Calculated properties

tetragonal Sc<sub>2</sub>IrAl(110) (space group P4/mmm, No. 123) (4.7 Å film) was studied in HSE06, where its work function φ equals 3.8 eV. The (11-20) surface of TaFeGe (space group P63mc) (8.1 Å film) was studied in HSEsol, where its work function φ equals 4.6 eV. Within optB88-vdW, hexagonal TaMo<sub>2</sub>CN<sub>2</sub>(11-20) (space group P-6m2, No. 187) (8.7 Å film) is found to have a work function φ of 4.8 eV. Within GGA-PBEsol, a 2D form of Ta<sub>3</sub>Mo<sub>3</sub>S<sub>5</sub>NSe<sub>6</sub> (middle pair) (remark: doubtful) is found to have a work function φ of 5.8 eV. Within r²SCAN, a (001) slab of Mg<sub>4</sub>PdBi (about 10 Å thick (on the ordered crystal's own axes), with Cd for the outermost Mg) is found to have a work function φ of 3.8 eV. The (10-10) surface of SrAu2AgZn2 (space group P-3m1) (15.4 Å film) was studied in r2SCAN+SOC, where its work function φ equals 4.1 eV. The (100) surface of LiVF4 (space group Cmmm) (9.6 Å film) was studied in GGA-PBEsol, where its work function φ equals 6.8 eV. Within GGA-PBEsol, trigonal Ni<sub>2</sub>H(10-11) (space group P-3m1, No. 164) (9.6 Å film) is found to have a work function φ of 5.1 eV. Within r²SCAN, the (010) surface of La2PdGe2 (space group C2/m) (8.8 Å film) is found to have a work function φ of 3.1 eV. Within r2SCAN+SOC, the (010) surface of IrSn4 (space group Ccce) (17.2 Å film) is found to have a work function φ of 4.4 eV. The (110) surface of CoPt4Pd (space group P4/mmm) (5.8 Å film) was studied in r²SCAN, where its work function φ equals 5.3 eV. Within r²SCAN, tetragonal SrAg<sub>2</sub>GaS<sub>4</sub>(100) (space group I-42m, No. 121) (10.1 Å film) is found to have a work function φ of 6.2 eV. Within r2SCAN+SOC, orthorhombic SrCaPdGa(110) (space group Amm2, No. 38) (10.7 Å film) is found to have a work function φ of 3.0 eV. Within r2SCAN+rVV10, monoclinic RuO<sub>2</sub>(100) (space group C2/m, No. 12) (13.8 Å film) is found to have a work function φ of 5.8 eV. Experimentally, RuO2 (tetragonal, P42/mnm) has a work function of 5.2 eV. Within GGA-PBEsol, orthorhombic FePtCu(010) (space group Imm2, No. 44) (9.1 Å film) is found to have a work function φ of 4.8 eV. The (110) surface of Sn5Te6 (space group C2/m) (12.4 Å film) was studied in HSEsol, where its work function φ equals 4.8 eV. Within r²SCAN, monoclinic Nb<sub>5</sub>V(010) (space group C2/m, No. 12) (6.8 Å film) is found to have a work function φ of 4.7 eV. In incorporated on the W sublattice (In<sub>W</sub>) (6-fold site) in a sheet of WSTe (1 in 12) was studied in LDA (remark: doubtful), where its work function φ equals 5.0 eV. Within HSE06, Ga incorporated on the Sn sublattice (Ga<sub>Sn</sub>) in a sheet of ZrSnSe<sub>4</sub> (25% Ga) is found to have a work function φ of 6.5 eV. Within r2SCAN+rVV10+SOC, the (100) surface of CaAgCuSi2 (space group I-4m2) (6.2 Å film) is found to have a work function φ of 4.1 eV. Within LDA, cubic ordered W<sub>0.5</sub>Mo<sub>0.5</sub>(111) (space group Fd-3m, No. 227) (14.5 Å film) is found to have a work function φ of 4.0 eV. monoclinic Hf<sub>2</sub>Co<sub>3</sub>Si<sub>4</sub>(001) (space group P2<sub>1</sub>/c, No. 14) (7.2 Å film) was studied in r²SCAN, where its work function φ equals 4.5 eV. The (100) surface of IrIn2 (space group I4/mcm) (12.8 Å film) was studied in r²SCAN, where its work function φ equals 4.1 eV. tetragonal VW<sub>4</sub>Si<sub>3</sub>(101) (space group I4/mcm, No. 140) (10.7 Å film) was studied in r²SCAN, where its work function φ equals 4.5 eV. Within mBEEF, tetragonal RhNi(100) (space group I4<sub>1</sub>/amd, No. 141) (5.4 Å film) (remark: doubtful) is found to have a work function φ of 4.8 eV. Within LDA, tetragonal Ru<sub>2</sub>CoCuAl<sub>2</sub>(101) (space group P4/mmm, No. 123) (8.3 Å film) is found to have a work function φ of 4.3 eV. The (110) surface of Ta4WRu (space group P4/mmm) (4.5 Å film) was studied in r²SCAN, where its work function φ equals 4.5 eV. Within r2SCAN-L, a (0001) slab of AsTe<sub>2</sub> (about 11 Å thick) is found to have a work function φ of 5.2 eV. hexagonal Zr<sub>6</sub>GaBi<sub>2</sub>(10-10) (space group P-62m, No. 189) (13.3 Å film) was studied in r²SCAN, where its work function φ equals 3.6 eV. Within HSE06, tetragonal TaAuAl(100) (space group P4/nmm, No. 129) (8.5 Å film) is found to have a work function φ of 4.0 eV. rhombohedral Ti<sub>2</sub>Pt<sub>3</sub>Zn<sub>2</sub>(10-11) (space group R-3m, No. 166) (11.2 Å film) was studied in r²SCAN, where its work function φ equals 3.3 eV. Within TASK, orthorhombic Pd<sub>4</sub>Cu<sub>5</sub>(001) (space group Immm, No. 71) (10.6 Å film) is found to have a work function φ of 4.4 eV.